With GGA-PBEsol, we obtain for LiLuS₂ in R3̄m, No. 166 a static k value of 17.
With GGA-PBEsol, we obtain for KScSSe in R3m, No. 160 a static k value of 15.